First-principles data

r2SCAN run on Sr2MgPt2Sn3 (Cm), (010) surface, 6.6 Å film finished: surface energy = 0.9 J/m2
r²SCAN+SOC run on monoclinic Al5P4Sb (010) surface (No. 8), 4.0-Å-thick slab (remark: doubtful: it includes the strain energy of another functional's geometry) finished: surface energy = 0.7 J/m2
HSE06 run on RhPt4 (R-3m), (10-11) surface, 4.8 Å film (remark: doubtful: it includes the strain energy of another functional's geometry) finished: surface energy = 2.0 J/m2
MACE-MPA-0 (machine-learned potential) run on orthorhombic PdNi2P (001) surface (No. 63), 6.5-Å-thick slab finished: surface energy = 1.8 J/m2
r²SCAN+SOC run on Cd5S3Se2 (Immm), (100) surface, 7.7 Å film (remark: doubtful: it includes the strain energy of another functional's geometry) finished: surface energy = 0.6 J/m2
PBEsol run on hexagonal InBi (11-20) surface (No. 187), 15.4-Å-thick slab finished: surface energy = 0.4 J/m2
LDA run on orthorhombic In2Se (001) surface (No. 63), 9.0-Å-thick slab (remark: doubtful: it includes the strain energy of another functional's geometry) finished: surface energy = 0.4 J/m2
PBEsol run on orthorhombic Ca2Pd2Cu (100) surface (No. 43), 7.2-Å-thick slab finished: surface energy = 1.2 J/m2
HSE06 run on rhombohedral YSc2Pd4In (10-10) surface (No. 166), 4.0-Å-thick slab (remark: doubtful: it includes the strain energy of another functional's geometry) finished: surface energy = 1.3 J/m2
MACE-MPA-0 (machine-learned potential) run on orthorhombic V4Ni2P3 (010) surface (No. 38), 20.9-Å-thick slab finished: surface energy = 1.9 J/m2
vdW-DF2 run on Pd2Ni3 (R-3m), (10-11) surface, 6.8 Å film (remark: doubtful: it includes the strain energy of another functional's geometry) finished: surface energy = 1.2 J/m2
r2SCAN run on orthorhombic Ba3GeO (100) surface (No. 62), 7.5-Å-thick slab finished: surface energy = 0.4 J/m2
EAM (force field) run on WCo2Ni (I-4m2), (100) surface, 5.3 Å film finished: surface energy = 2.2 J/m2
r2SCAN run on Pt2Au3Ag2 (C2/m), (001) surface, 17.0 Å film finished: surface energy = 1.1 J/m2
r²SCAN+SOC run on tetragonal Au3AgCu2 (110) surface (No. 123), 8.0-Å-thick slab (remark: doubtful: it includes the strain energy of another functional's geometry) finished: surface energy = 1.2 J/m2
SevenNet-l3i5 (machine-learned potential) run on monoclinic Au6Ag5Sn (010) surface (No. 12), 13.1-Å-thick slab finished: surface energy = 0.8 J/m2